DFT results

1. amorphous InGaZnO4 with a low mass density of 5.24 g cm⁻³, O atom (bonded to 1 In and 2 Ga; 3.43 Å from the defect) at interstitial H (charge -1; as H on metal; nearest metals In at 1.7 Å, Ga at 2.7 Å, Zn at 3.0 Å, Zn at 3.3 Å and Ga at 3.5 Å): r²SCAN (remark: such values missed their lab check; a learned potential made the glass; usually not the lowest form at this charge) NQCC C_Q for ¹⁷O 5.82 MHz, quadrupole asymmetry parameter η 0.28